Calculated properties

r2SCAN on r2SCAN+rVV10 geometries run on bare Co(0001), surface Co atom (bonded to 9 Co, and to Cl and Mo of the adsorbate; 0.1 Å above the adsorbate-free surface's top heavy atom; one of 2 alike) beside the adsorbed product of the step MoCl3* → MoCl2* + Cl* (earlier: MoCl5 dissociates at its bond to Cl, then the fragment gives Cl to the face), coverage 1.19 per nm² (remark: the product may have lower forms) finished: Bader charge on Co in the ground state = 0.09 e, Co Bader charge (core-hole state, incl. hole charge) = -0.03 e, local spin moment ms(Co) in the ground state = 1.83 μB, local spin moment of Co in the presence of the core hole = 0.50 μB